Computed values

With optB88-vdW//r2SCAN+rVV10, we obtain for the reaction BuNH2 → C4H10N* + H* (by N-H scission; BuNH2 = butylamine) on pristine Mo(110) (1.12 nm² supercell) (remark: not checked against measurements) an adsorbed-product state energy with respect to the isolated reactants of -2.30 eV.
With rev-vdW-DF2, we obtain for the reaction cyclo[CH2CH2CH2CH2CH2CH2CHCH]* → cyclo[CH2CH2CH2CHCH2CH2CHCH]* + H* on Ru(0001) (remark: not checked against measurements) an energy change of the surface reaction, each species adsorbed on its own of -0.06 eV.